Compound & Symmetry & Case & Theory & Remark & Average electron effective mass [m₀] \\
\hline
SrPbTi2O6 & P4/mmm & -0.75% biaxial strain in the (001) plane & PBE & doubtful & 0.64 \\
potassium phosphide (K3P) & P63/mmc, #194 & [1-100], [0001] shear strain component = +5.4% & PBE+D3 & doubtful: the gap is so narrow that the bands may be inverted & 0.11 \\